Calculated properties

We ran r2SCAN+rVV10 on the band of the N-H stretch of hydrogen-bonded NH bonded to two Si (9 modes per cell) on β-Si3N4(0001) (OH: 6.0 nm⁻², NH: 6.0 nm⁻²) (simulation cell of 1.5 nm²) (remark: such values missed their lab check in r2SCAN+rVV10; rough for a hydrogen-bonded group) and found that its 0→1 transition wavenumber (Morse oscillator estimate) is 3238 cm-1.

We ran r2SCAN+rVV10 on the band of the O-H stretch of hydrogen-bonded OH bonded to Si (the higher in wavenumber of 2 such; one mode per cell) at the reacting site before the step O-H* + O-SiH3* → (O)2SiH2* + H2 (earlier: SiH3(NiPr2) binds at O-H and loses NiPr2 as HNiPr2) on OH-terminated amorphous SiO2 (4.1 OH nm⁻²) (simulation cell of 1.5 nm²) (remark: such values missed their lab check in r2SCAN+rVV10; one small patch, and a learned potential made the glass; rough for a hydrogen-bonded group) and found that its 0→1 transition wavenumber (Morse oscillator estimate) is 3479 cm-1.